Simulation summary

compound, system, method, remark, initial-state Ga 1s binding-energy shift (relative to its element's mean in the defect-free film) [eV], initial-state Ga 1s binding-energy shift (relative to the same atom without the defect) [eV]
melt-quenched amorphous InGaZnO₄ (quench rate 270 K/ps), "Ga atom (bonded to 4 O; 3.97 Å from the defect) (the higher in shift of 2 such) at interstitial H (charge -1; as H on metal; nearest metals Zn at 1.6 Å, In at 1.8 Å, Ga at 2.5 Å, Zn at 3.0 Å and In at 3.2 Å)", DFT (r2SCAN), "not checked against measurements; a learned potential made the glass; usually not the lowest form at this charge; without the cell's charged background, about 0.2 eV higher per unit of positive charge; with the core hole its sign may differ", -0.20, -0.05